[PBEsol] C3Ga3In in P-6m2, (11-20) surface plane, 8.6 Å thin film: calculated energy band gap = 0.0 eV
[PBE] tetragonal YBa2Cu3O6 in P4/mmm, (101) surface, 3.7 Å film: calculated energy band gap = 0.0 eV [expt.: bulk YBa2Cu3O6 (tetragonal, P4/mmm): optical gap 1.7 eV (charge-transfer gap of semiconducting phase)]